DFT results

Crystal  Space group  Case  Functional  Result
trigonal K3LuNb2O8  P-3m1  -  DFT-r2SCAN  formation enthalpy -2.84 eV/atom
monoclinic BaMo2O8Sr  Pm  (100) in-plane biaxial strain of +0.8%  DFT-HSE06  unit-cell parameter a 4.547 Å; cell length b 5.902 Å; c 7.557 Å; density 4.472 g/cm³; average nearest-neighbor distance 1.881 Å; distance from molybdenum to the closest atom in its first coordination shell 1.732 Å
Ir3Pt  P4/mmm  -  DFT-HSE06  density of states N(E) averaged over approximately E_F ± 0.2 eV 0.740 states/eV per atom; ⟨v_F⟩ 6.657 10⁵ m/s
orthorhombic AlGa3N2Sb2  Cmm2  -  DFT-PBEsol  volume per atom 18.4 A^3/atom